DFT results

two-layer pseudowollastonite (CaO<sub>3</sub>Si) (space group #15) by mBEEF => calculated largest energy gap near the Fermi level 5.791 eV, calculated energy separation between the highest filled and lowest empty states 5.791 eV